## monoclinic CoNiSi2 [P2_1/m], (011) facet, ISPIN = 1
r²SCAN results
vacuum work function: 4.55 eV

## Pd6PtAu2Hg9 [Cmmm], (110) surface
r²SCAN results
vacuum work function: 4.35 eV

## tetragonal KMnSe2 [I-4m2], (110) facet
r²SCAN results
vacuum work function: 4.44 eV

## rhombohedral Zr2CO [R-3m], (10-17) facet
r²SCAN results
vacuum work function: 3.00 eV

## tetragonal Lu3MgAs3Te [P4/nmm], (001) facet
r²SCAN+rVV10 results
vacuum work function: 4.67 eV

## orthorhombic Zr3Ti2Si3 [Pnma], (011) facet
r²SCAN results
vacuum work function: 3.86 eV

## Sc2HfN3 [I4/mmm], (001) surface
r²SCAN results
vacuum work function: 1.88 eV

## triclinic Ti2Sb3S4 [P-1], (001) facet
r²SCAN+D4 results
vacuum work function: 5.70 eV